First-principles data

compound	space group	system	functional	result	experiment
W$_{2}$SnReS$_{8}$	No. 156	-	PBE+D3(BJ)	ΔH$_{f}$ -0.57 eV per atom	-
AlGa2N3	I-4m2	-	DFT-r2SCAN	orientationally averaged effective hole mass (harmonic average) 0.526 mₑ	-
TaNbW2Se8	Pmm2	-	r²SCAN+D3(BJ)	ΔH$_{f}$ -0.77 eV per atom	-
Li$_{3}$Fe$_{3}$PdO$_{8}$	No. 166	biaxial ε$_{∥}$ = -0.8%, (0001) plane	DFT-r2SCAN	strain perpendicular to the (0001) plane 0.524 %	-
WMoO$_{5}$	No. 38	(001)-plane biaxial strain: +3.6%, cell clamped out of plane	DFT-r2SCAN	calculated E$_{g}$ 0.00 eV	-
CaHg3	Pm-3m	-	r²SCAN+rVV10	N(E) within ~0.2 eV of E$_{F}$ 0.455 states/eV per atom; Fermi velocity averaged over the Fermi surface 8.824 10⁵ m/s	-
WAl$_{5}$	No. 182	-	DFT-r2SCAN	atomic volume 15.1 Å3/atom	-
Ba$_{4}$PbSn$_{5}$O$_{15}$	No. 123	shear strain of +4.5% between the [100] and [001] directions	PET-OMat-S+D3(BJ) (machine-learned potential)	E$_{strained}$ − E$_{unstrained}$ 7.924 meV per atom; shear stress σ$_{s}$ 3.964 GPa	-
InGaAlN$_{3}$	No. 156	biaxial ε$_{∥}$ = +0.75%, (0001) plane	PET-OMat-S (machine-learned potential)	E$_{strained}$ − E$_{unstrained}$ 1.466 meV per atom; mean in-plane stress σ$_{∥}$ (positive = tensile) 2.351 GPa	-
AlB$_{2}$	No. 191	-	DFT-PBE	N(E) within ~0.2 eV of E$_{F}$ 0.125 states/eV per atom	-
ZnAl$_{2}$O$_{4}$ spinel	No. 227	-	DFT-PBEsol	crystallographic density D$_{x}$ 4.587 g cm⁻³; average nearest-neighbor distance ⟨d$_{NN}$⟩ 1.922 angstrom; lattice constant a 8.098 angstrom; average Zn-site bond length (4 nearest neighbors) 1.950 angstrom	density = 4.62 g/cm³ (gahnite), a = 8.087 Å (spinel, quenched from 1473 K, X-ray diffraction)
V$_{6}$Ag$_{6}$Zn	No. 166	-	DFT-PBE	net magnetization 0.00 μB per atom	-